| crystal | case | functional | remark | result |
|---|---|---|---|---|
| 2-atom Ag nanocluster on the CH3-capped Si(111) surface, one CH3 per top Si atom | unreacted with the surface | r2SCAN+rVV10 | this method missed its lab check; may include a change of the surface itself; the flat form may be barely stable, or a saddle | energy of the heaped or upright form less the flat-lying form -0.11 eV |
| (40-41)[1-210] symmetrical tilt boundary in hexagonal close-packed ruthenium | - | PBEsol + Landauer transport | the same calculation in r2SCAN missed its lab check | ASR (area-specific resistance) 0.616 fΩ m²; mean electron reflectivity 46.9 %; Landauer conductance per unit cross-sectional area 0.7622 ×10¹⁵ S/m² |
| the reaction SiI2N(C(CH3)(NCH(CH3)2))(CH(CH3)2)* → iPr-amd* + SiI2* on Ni-terminated δ-Ni2Si(100) (axes b < a < c) | iPr-amd: N,N'-diisopropylacetamidinate | rev-vdW-DF2 | this method missed its lab check | ETS − EIS, with the adsorbed reactant as initial state 0.37 eV |
| Pt(111) slab, initially bare, with Cl surface coverage of 15.0 atoms per square nanometre | reaction HCl(g) → Cl(surface) + 1/2 H2(g), in-plane supercell area: 0.80 nm2 | RPBE//r2SCAN+rVV10 | r2SCAN+rVV10 missed its lab check; a rebuilt layer, which a real surface needn't reach; r2SCAN+rVV10's magnetism here may be an artefact | average reaction energy from zero to this coverage 0.34 eV |
| α-cristobalite SiO2(101) with 4.9 single silanols per nm² | reaction O-SiMe2(NMe2)* + H → O-SiMe2(NMeCH2)* + H2 (hydrogen abstraction by a radical; following O-H* + SiMe2(NMe2)2 → O-SiMe2(NMe2)* + HNMe2; the grafted Si is bonded to one O of the surface), 1.63 nm² cell | r2SCAN+rVV10 | - | Bader charge of the reacting C atom at the transition state 0.33 e |
| titanium–iridium neutral-atom pair in isolation | lowest state found, referenced to the free atoms | scalar-relativistic ωB97M-V | not checked against measurements | potential energy of interaction with the atoms 0.3 Å apart 9491.6 eV; potential energy of interaction with the atoms 0.35 Å apart 6347.0 eV; potential energy of interaction with the atoms 0.4 Å apart 4341.0 eV; potential energy of interaction with the atoms 0.45 Å apart 3042.5 eV; potential energy of interaction with the atoms 0.5 Å apart 2190.4 eV; potential energy of interaction with the atoms 0.6 Å apart 1206.3 eV |
| appearance of Br⁺ from gaseous BBr2(SH) under electron impact (co-products: BBr(SH) + 2 e⁻) | - | r2SCAN-D4//ωB97X-D3(BJ) | not checked against measurements | thermochemical reaction threshold ΔE(0 K) 15.92 eV |
| 4-atom Sn cluster on the bare α-Al2O3(0001) surface | unreacted with the surface | DFT (PBEsol) | the same calculation in r2SCAN+rVV10 missed its lab check; the flat form isn't level | energy of the heaped or upright form less the flat-lying form 0.55 eV |
| In-Ga-Zn oxide (amorphous, 10:1:1 metal atomic ratio) | O atom (bonded to 3 In and 1 Zn; 3.09 Å from the defect) at interstitial H (charge -1; as a hydroxyl; nearest metals Zn at 2.5 Å, In at 2.6 Å, In at 2.7 Å, In at 3.4 Å and In at 3.6 Å) | LAK on r2SCAN geometries | such values missed their lab check; a learned potential made the glass; it may ionize in a larger cell; metals trap two of the electrons, and in HSE06 such forms are almost never as stable as charge +1; includes a lasting rearrangement of the glass | C_Q(¹⁷O) -2.86 MHz |
| H-type MoS2/WS2 heterobilayer with AbA/BaB stacking (bottom/top) | stacking sequence read from the bottom, uppercase = anion, commensurately strained, vertical applied field E = D/ε_0, up is positive, frozen geometry | DFT-LDA | not checked against measurements | out-of-plane electronic polarisability per unit area over ε_0 (gradient of the potential step against field) 10.34 Å |
| amorphous InGaZnO4 (cooled at 3 K/ps) | Ga atom (bonded to 5 O; 3.75 Å from the defect) at an O vacancy (charge +2; the missing O was bonded to 3 In; nearest metals In at 1.9 Å, In at 2.3 Å, In at 2.3 Å, Ga at 3.0 Å and Ga at 3.5 Å) | DFT (r2SCAN) | such values missed their lab check; a learned potential made the glass | ⁷¹Ga quadrupolar coupling constant C_Q 6.4 MHz; η (EFG) 0.18 |
| the reaction MoCpN* → Mo(Cp)* + N* on Mo(110) | - | optB88-vdW//rev-vdW-DF2 | this method puts whole depositions too far uphill | energy of reaction with all species adsorbed separately 0.39 eV |
| adsorbate-free Cu (111) facet | N atom (in C6H15InN; bonded to 3 C, and to Cu of the surface) of reacted (3-dimethylaminopropyl)dimethylindium (split into C6H15InN (on Cu) and CH3 (on Cu)), surface coverage 1.14 nm⁻² | RPBE ΔSCF on r2SCAN+rVV10 geometries | its lab check passed, but had no case like this; other products may be lower | N 1s binding energy (referenced to the Fermi level, calibrated to one measured line) 399.84 eV |
| overlayer of Al2O3 on (001)-oriented GaAs terminated by gallium atoms | O atom (bonded to 1 Al at 1.74 Å and 2 Ga at 1.94 to 1.96 Å; at the interface) in a stack | r2SCAN ΔSCF on HSE06 geometries | atoms' shifts narrowly missed their lab check; one small model of the interface | ΔBE(O 1s) vs. the amorphous Al2O3 interior mean -0.60 eV |
| ferroelectric Pca2_1 ZrO2(001) film sandwiched between Pd(111) electrodes under short-circuit conditions | 8 cation planes thick, fcc Pd strained to fit the film, abrupt single-domain model, polarization counted from cubic fluorite, at the interface that the polarization points away from | r2SCAN+rVV10 | not checked against measurements; the electrode is strained by up to 5.9% | interlayer spacing between the last cation layer of the film and the first electrode layer 2.85 Å; buckling Δz of the first electrode plane 0.07 Å; net charge of the nearer electrode half by Bader partitioning, normalised to interface area 1.61 e/nm²; avg. Bader charge, outermost film O -1.14 e; maximum protrusion of film oxygen beyond the film's outermost cations 1.26 Å |
| 4H-carborundum | defect pair of interstitial hydrogen and a vacant silicon site, 4H polytype, charge -1, C3v symmetry, local vibrational mode: the highest of 3, mainly a stretch of C-H | DFT (r2SCAN) | the ground state's spin is unsure | Δω_harm (H→D at the defect) -805.7 cm^-1; harmonic isotopic frequency ratio ω_H/ωD (D substituted for the H atom of the defect) 1.364; Δν_harm (¹²C→¹³C, one C at 1.10 Å from defect H) -8.3 cm^-1 |